MnP-type iridium monosilicide, (100)-oriented surface, 8.4-Å-thick slab by DFT-r2SCAN -> density of states within about 0.2 eV of the Fermi level 0.582 states/eV per atom